PBEsol predicts that Zn3BeS3Se (Cm) has a lattice parameter along the a axis of 6.493 Å, a b lattice parameter of 3.748 Å, a c-axis lattice parameter of 12.51 Å, a mass per unit volume of 4.213 g cm⁻³, an average distance from each atom to its closest neighbor of 2.274 Å and an average bond length from Se to its 4 closest atoms of 2.335 Å.
PBE+D3(BJ) gives LiTi3S6 (P-3m1) a lattice parameter along the a axis of 3.364 Å and a c-axis lattice parameter of 17.15 Å.
PBEsol predicts that a Pb_Bi center (site 2 of 2) in TiBi2NiS6 (R3) (substituted fraction x = 1/8) (remark: not the ground state) has a lattice parameter along the a axis of 6.555 Å, a c-axis lattice parameter of 16.30 Å, an average distance from the impurity site to the 6 nearest atoms of 2.865 Å and a ΔV_atom/V_atom of -0.609 %.
PBEsol predicts that Ti substituting for In (3-fold site) in In2CS (P3m1) (under +1% of biaxial strain in the (0001) plane (on the ordered crystal's own axes), 5.56% Ti) has a lattice parameter along the a axis of 3.828 Å, a c-axis lattice parameter of 6.561 Å, an average distance from the impurity site to the 3 nearest atoms of 2.081 Å and a ΔV_atom/V_atom of -0.441 %.
PBEsol predicts that SnSiO4 (I41md) has a lattice parameter along the a axis of 6.381 Å, a c-axis lattice parameter of 5.917 Å, a mass per unit volume of 5.812 g cm⁻³, an average distance from each atom to its closest neighbor of 1.813 Å and an average bond length from Sn to its 6 closest atoms of 2.034 Å.
PBEsol gives a Sn_Sb center in famatinite Cu3SbS4 (substituted fraction x = 1/4) a lattice parameter along the a axis of 5.339 Å, a c-axis lattice parameter of 10.67 Å, an average distance from the impurity site to the 4 nearest atoms of 2.436 Å and a ΔV_atom/V_atom of -0.338 %.
PBEsol predicts that Co2Zr (Fd-3m) has a lattice parameter along the a axis of 6.809 Å. As measured, it has a = 6.95 Å (C15).
LDA gives an In_Cd center (site 3 of 4) in Cd6Se5Te (R3) (substituted fraction x = 1/12) a lattice parameter along the a axis of 7.511 Å, a c-axis lattice parameter of 21.11 Å, an average distance from the impurity site to the 4 nearest atoms of 2.728 Å and a ΔV_atom/V_atom of 1.268 %.
PBEsol predicts that a Si_B center (site 2 of 4) in B2AlN3 (P3m1) (with 25% silicon) has a lattice parameter along the a axis of 2.787 Å, a c-axis lattice parameter of 14.21 Å, an average distance from the impurity site to the 4 nearest atoms of 1.829 Å and a ΔV_atom/V_atom of 7.953 %.
PBE predicts that a (001)-cut slab of VO2 (thickness: approx. 7 Å) has a lattice parameter along the a axis of 6.489 Å, a b lattice parameter of 6.489 Å, an average distance from each atom to its closest neighbor of 1.835 Å and a thickness between the outermost atoms of 5.660 Å.
PBE gives a K_Sr center in Ag5Sr (P6/mmm) (with 25% potassium) a lattice parameter along the a axis of 5.778 Å, a c-axis lattice parameter of 4.646 Å, an average distance from the impurity site to the 18 nearest atoms of 3.602 Å and a ΔV_atom/V_atom of 0.404 %.
PBEsol gives CoPd (P-6m2) a lattice parameter along the a axis of 2.654 Å, a c-axis lattice parameter of 4.191 Å, a mass per unit volume of 10.74 g cm⁻³, an average distance from each atom to its closest neighbor of 2.596 Å and a shortest interatomic distance of 2.596 Å.
PBE+D3(BJ) gives an As_Te center (site 2 of 4) in Pt4SSe3Te4 (P3m1) (with 8.33% arsenic) a lattice parameter along the a axis of 3.883 Å, a c-axis lattice parameter of 19.45 Å, an average distance from the impurity site to the 3 nearest atoms of 2.535 Å and a ΔV_atom/V_atom of -0.938 %.
PBEsol gives ZrHf3O8 (Amm2) a lattice parameter along the a axis of 3.572 Å, a b lattice parameter of 7.143 Å, a c-axis lattice parameter of 10.29 Å, a mass per unit volume of 9.542 g cm⁻³, an average distance from each atom to its closest neighbor of 2.073 Å and an average bond length from Hf to its 8 closest atoms of 2.208 Å.
PBEsol gives Mn2CoNiP2 (Pmn21) a lattice parameter along the a axis of 3.413 Å, a b lattice parameter of 5.774 Å, a c-axis lattice parameter of 6.622 Å, a mass per unit volume of 7.365 g cm⁻³, an average distance from each atom to its closest neighbor of 2.219 Å and a shortest interatomic distance of 2.155 Å.
PBE predicts that CaCdF4 (P4/mmm) has a lattice parameter along the a axis of 3.890 Å, a c-axis lattice parameter of 5.501 Å, a mass per unit volume of 4.557 g cm⁻³, an average distance from each atom to its closest neighbor of 2.381 Å and a shortest interatomic distance of 2.380 Å.